Calculated properties

La$_{6}$Ru$_{2}$Ge (space group C2/c) by r2SCAN -> E$_{f}$ -0.36 eV per atom
Ag$_{3}$GaAl (space group Cmcm) by r2SCAN -> E$_{f}$ 0.03 eV per atom
CrAu$_{8}$In$_{2}$ (space group Immm) by r2SCAN -> E$_{f}$ -0.10 eV per atom
CuAu$_{14}$Zn (space group Amm2) by r2SCAN -> E$_{f}$ -0.03 eV per atom
VHO (space group F$\bar{4}$3m) by r2SCAN -> E$_{f}$ -1.51 eV per atom
CeDyS$_{3}$ (space group Pnma) by r2SCAN -> E$_{f}$ -2.42 eV per atom
Ba$_{2}$UO$_{2}$(PO$_{4}$)$_{2}$ (space group C2/m) by r2SCAN -> E$_{f}$ -3.10 eV per atom
HfCu$_{2}$Si$_{2}$ (space group I4/mmm) by r2SCAN -> E$_{f}$ -0.40 eV per atom
Sc$_{2}$Ag$_{2}$In (space group P4/mbm) by r2SCAN -> E$_{f}$ -0.35 eV per atom
Li$_{4}$BaAg$_{2}$ (space group P4$_{2}$/mnm) by r2SCAN -> E$_{f}$ -0.14 eV per atom
Mg$_{4}$AgAu$_{5}$ (space group P4/mmm) by r2SCAN -> E$_{f}$ -0.51 eV per atom
Sc$_{8}$Ge$_{3}$PS$_{4}$ (space group R$\bar{3}$m) by r2SCAN -> E$_{f}$ -1.64 eV per atom
EuYb$_{2}$SbI$_{3}$ (space group P4/mmm) by r²SCAN+rVV10 -> E$_{f}$ -1.57 eV per atom
LaPd2Si3 (space group I4/mmm) by r2SCAN -> E$_{f}$ -0.71 eV per atom
Ti6CuSe2 (space group P-62m) by r2SCAN -> E$_{f}$ -0.63 eV per atom
KSrMoF$_{6}$ (space group P$\bar{3}$1c) by r²SCAN+U -> E$_{f}$ -3.31 eV per atom